Computed values

Crystal & Case & Method & Remark & Result \\
\hline
reaction of adsorbed H2O with adsorbed Br to form adsorbed HBr and adsorbed OH on the Si-terminated (112) surface of MoSi2 in the tetragonal structure & - & optB88-vdW//rev-vdW-DF2 & not checked against measurements & Δ_rE for separately adsorbed species 0.31 eV \\
pristine Mo(110) & reaction Mo(CO)6 → Mo(CO)6* (between the inhibitors) at a full inhibitor layer of pyridine (bound by pyridine → C5H4N* + ½ H2; 4.6 per nm²), less one molecule per cell,, surface cell area 1.54 nm² & rev-vdW-DF2//r2SCAN+rVV10 & not checked against measurements; other bonds change too & final-state energy with products adsorbed, relative to reactants at infinite separation -1.59 eV \\
bond scission of adsorbed BBB that gives B2* and B* on ruthenium (10-15) & - & rev-vdW-DF2 & not checked against measurements & Δ_rE for separately adsorbed species 0.14 eV \\
otherwise H-terminated GaN(0001) slab with its in-plane lattice constants strained by −3.0% & reaction CH3* + H* → CH4(g) (recombinative desorption) at two neighbouring top atoms (Ga-CH3 and Ga-H), H adatoms at 0.75 per surface atom, 0.99 nm² cell & HSE06-D3(BJ)//r2SCAN+rVV10 & not checked against measurements & reaction energy with products at infinite separation 2.27 eV; reaction energy, final state = products on the surface before desorption 2.20 eV; desorption energy of the gaseous product 0.07 eV \\
reaction Ti(N(CH3)2)2(NH)* → Ti(N(CH3)2)2N* + H* on N/Ti-terminated TiN(100) & - & rev-vdW-DF2 & this method puts whole depositions too far uphill & Δ_rE for separately adsorbed species 0.59 eV \\
amorphous SiO2 with 4.1 OH/nm² & reaction O-H* + HfCp(NMe2)3 → O-Hf(C5H5)(NMe2)2* + HNMe2 (HfCp(NMe2)3 = (cyclopentadienyl)tris(dimethylamido)hafnium) at a full inhibitor layer of trimethoxy(propyl)silane (bound by Si(nPr)(OMe)3 + H* → SiC5H13O2* + CH4O; 2.8 per nm²), less one molecule per cell,, surface cell area 1.45 nm² & optB88-vdW//r2SCAN+rVV10 & not checked against measurements; one patch of a glass that a learned potential made; the slab has a lower form & overall reaction energy, separated reactants to separated products -0.84 eV \\
bare W(110) & reaction Ru(dmpd)2 → Ru(dmpd)* + dmpd* (Ru(dmpd)2 = bis(2,4-dimethylpentadienyl)ruthenium), 1.13 nm² cell & r2SCAN+rVV10 & not checked against measurements & final-state energy with products adsorbed, relative to reactants at infinite separation -5.63 eV \\
the reaction H2O* + I* → HI* + OH* on Al/Co-terminated CoAl(110) & - & rev-vdW-DF2 & not checked against measurements & Δ_rE for separately adsorbed species 1.10 eV \\
surface step CHCHCHC* + O* → CCHCHC* + OH* on the (111) face of nickel & - & r2SCAN+rVV10//rev-vdW-DF2 & not checked against measurements & Δ_rE for separately adsorbed species 0.02 eV \\
CH3C(O)NC* → CH3CO* + CN* on Cu(111) & - & rev-vdW-DF2 & not checked against measurements & Δ_rE for separately adsorbed species 0.49 eV \\
the reaction C2H4* → CH2CH* + H* on Ir(111) precovered with 3.9 C per nm² & 1.03 nm² cell & optB88-vdW//rev-vdW-DF2 & not checked against measurements; the layer rearranges into a lower form than its reference; the search may have missed a lower arrangement of the layer & Δ_rE for separately adsorbed species 0.18 eV \\
CCC* → C2* + C* on Al/Sc-terminated Al3Sc(111) & - & RPBE//rev-vdW-DF2 & not checked against measurements; an adsorbed atom has sunk below the surface; the surface itself rearranges & Δ_rE for separately adsorbed species -0.11 eV \\
dissociation of adsorbed NH3 to adsorbed NH2 and H on Rh(111) with 1.9 preadsorbed acetylacetonate ligands per nm² & 1.57 nm² cell, acac: acetylacetonate & optB88-vdW//rev-vdW-DF2 & not checked against measurements & Δ_rE for separately adsorbed species 0.39 eV \\
Si(100)-(2×1):F with one F on each dimer atom & etch step (*Ge)SiF3 → *GeF + SiF2(g) (SiF2 leaving; once the site has reacted with 2 F2; Ge in place of three of the site's Si neighbours), 1.18 nm² supercell & r2SCAN+rVV10 & not checked against measurements & ΔE_r for forming the adsorbed products, before they desorb 2.93 eV \\
Mo(NH2)Cl3(a) + H(a) → Mo(NH2)Cl2(a) + HCl(a) step on a β-Mo2N(001) slab with both Mo and N in the terminating layer & - & RPBE//rev-vdW-DF2 & this method puts whole depositions too far uphill & Δ_rE for separately adsorbed species 1.96 eV \\